DFT results

According to r2SCAN, Sr$_2$SiGeH$_{12}$ (#166) ((0001) in-plane biaxial strain of +1.2%) (remark: doubtful) has a hole mass (harmonic mean over directions) of 0.764 m_e.

At the MACE-MPA-0 (machine-learned potential) level, the thallium ytterbium oxide TlYbO$_2$ (#166) (remark: doubtful: it relaxed to a cell whose proportions differ from the given one's by over 8%) shows a shear modulus (Hill average) of 31.51 GPa, a Young's modulus (Hill average) of 85.41 GPa, an elastic constant C11 of 158.5 GPa, an elastic constant C12 of 75.75 GPa, an elastic constant C13 of 76.38 GPa and an elastic constant C33 of 120.7 GPa.